Calculated properties

According to mBEEF, the (110) facet of tetragonal intermetallic SrZrPd2 (P4/mmm) (7.2 Å film) (remark: doubtful: it includes the strain energy of another functional's geometry) has a surface energy of 0.80 J/m2.
At the DFT (PBEsol) level, the (100) facet of monoclinic Mg2C3 (magnesium carbide) (C2/m) (18.6 Å film) shows a surface energy of 1.80 J/m2.
At the HISS level, the (100) surface of Co3Pt2Ni4 (C2/m) (11.4 Å film) (remark: doubtful: it includes the strain energy of another functional's geometry) shows a surface energy of 1.47 J/m2.
At the DFT-LDA level, the (100) facet of monoclinic intermetallic IrRh2Co4 (C2/m) (12.7 Å film) (remark: doubtful: it includes the strain energy of another functional's geometry) shows a surface energy of 3.17 J/m2.